DFT results

We ran PBEsol on the (001) Sn2AgMg2 surface (space group I4_1/amd) (t_film = 10.5 Å) and found that its mean distance to the nearest neighbour is 2.798 Å, its distance between the film's outermost nuclei is 8.440 Å and its shortest distance between two atoms is 2.747 Å.